First-principles data

1. cubic Y₂O₃, Si_Y-N_O pair, charge +3, spin 1/2, on the Y site with 6 O at a mean 2.28 Å, about C1 symmetry, nucleus: Y with 6 O at 2.18 to 2.47 Å, 3.37 Å from the atom with the most spin: r2SCAN on HSE06 geometries (remark: the isotropic part lacks core polarization) isotropic part of the ⁸⁹Y hyperfine tensor -7.10 MHz, A_dip(⁸⁹Y) (A∥ = A_iso + 2A_dip) -0.98 MHz